{"formula": "NiPtSi2", "sg": "P4mm", "xc": "DFT (r2SCAN)", "Bader partial charge averaged over Ni sites [e]": -0.27, "Bader partial charge averaged over Pt sites [e]": -1.38, "Bader partial charge averaged over Si sites [e]": 0.83}
{"formula": "MnPt5Zn6", "sg": "Cmmm", "xc": "DFT (r2SCAN)", "Bader partial charge averaged over Mn sites [e]": 0.79, "Bader partial charge averaged over Pt sites [e]": -0.81, "Bader partial charge averaged over Zn sites [e]": 0.54}
{"formula": "CsTcHCl6", "sg": "Cm", "xc": "r²SCAN+rVV10", "Bader partial charge averaged over Cs sites [e]": 0.89, "Bader partial charge averaged over Tc sites [e]": 1.71, "Bader partial charge averaged over H sites [e]": 0.42, "Bader partial charge averaged over Cl sites [e]": -0.50}
{"formula": "Ru2NbAl", "sg": "P4/mmm", "xc": "DFT (r2SCAN)", "Bader partial charge averaged over Ru sites [e]": -1.58, "Bader partial charge averaged over Nb sites [e]": 1.30, "Bader partial charge averaged over Al sites [e]": 1.86}
{"formula": "SrLaAg2", "sg": "Fm-3m", "xc": "DFT (r2SCAN)", "Bader partial charge averaged over Sr sites [e]": 1.28, "Bader partial charge averaged over La sites [e]": 1.30, "Bader partial charge averaged over Ag sites [e]": -1.29}
{"formula": "La6AgN3", "sg": "P21/m", "xc": "r²SCAN+rVV10", "Bader partial charge averaged over Ag sites [e]": -1.52, "Bader partial charge averaged over La sites [e]": 1.15, "Bader partial charge averaged over N sites [e]": -1.79}
{"formula": "YSc5Ga3", "sg": "P63/mcm", "xc": "DFT (r2SCAN)", "Bader partial charge averaged over Y sites [e]": 1.18, "Bader partial charge averaged over Sc sites [e]": 1.24, "Bader partial charge averaged over Ga sites [e]": -2.45}
{"formula": "ordered Ba0.5Sr0.5CeO3", "sg": "P21/m", "xc": "DFT (r2SCAN)", "Bader partial charge averaged over Ba sites [e]": 1.56, "Bader partial charge averaged over Sr sites [e]": 1.62, "Bader partial charge averaged over Ce sites [e]": 2.32, "Bader partial charge averaged over O sites [e]": -1.30}
{"formula": "Sc2Rh", "sg": "Fddd", "xc": "DFT (r2SCAN)", "Bader partial charge averaged over Sc sites [e]": 1.23, "Bader partial charge averaged over Rh sites [e]": -2.46}
{"formula": "Rh3CuB2", "sg": "Ibam", "xc": "DFT (r2SCAN)", "Bader partial charge averaged over Rh sites [e]": -0.12, "Bader partial charge averaged over Cu sites [e]": 0.24, "Bader partial charge averaged over B sites [e]": 0.06}
{"formula": "Hf3Ti2Ge3", "sg": "P63/mcm", "xc": "DFT (r2SCAN)", "Bader partial charge averaged over Hf sites [e]": 1.15, "Bader partial charge averaged over Ti sites [e]": 1.08, "Bader partial charge averaged over Ge sites [e]": -1.87}
{"formula": "Ca3Ag4Si2", "sg": "C2/m", "xc": "DFT (r2SCAN)", "Bader partial charge averaged over Ca sites [e]": 1.43, "Bader partial charge averaged over Ag sites [e]": -0.72, "Bader partial charge averaged over Si sites [e]": -0.70}
{"formula": "BaMg5Ag2", "sg": "Immm", "xc": "DFT (r2SCAN)", "Bader partial charge averaged over Ba sites [e]": 1.18, "Bader partial charge averaged over Mg sites [e]": 1.00, "Bader partial charge averaged over Ag sites [e]": -3.08}
{"formula": "CaHfRuO6", "sg": "P-31c", "xc": "DFT (r2SCAN)", "Bader partial charge averaged over Ca sites [e]": 1.66, "Bader partial charge averaged over Hf sites [e]": 2.69, "Bader partial charge averaged over Ru sites [e]": 2.26, "Bader partial charge averaged over O sites [e]": -1.10}
{"formula": "CsCl-type CoSi", "sg": "Pm-3m", "xc": "DFT (r2SCAN)", "Bader partial charge averaged over Co sites [e]": -0.43, "Bader partial charge averaged over Si sites [e]": 0.43}
{"formula": "MgPdCuAl", "sg": "F-43m", "xc": "DFT (r2SCAN)", "Bader partial charge averaged over Mg sites [e]": 1.60, "Bader partial charge averaged over Pd sites [e]": -2.00, "Bader partial charge averaged over Cu sites [e]": -0.90, "Bader partial charge averaged over Al sites [e]": 1.30}